According to r2SCAN+rVV10, Gd2PdAuSe5 (space group P-1) has a V/N of 23.1 Å³/atom.

According to r2SCAN+rVV10, Na2MgSc2Te5 (space group P3m1) has a V/N of 28.3 Å³/atom.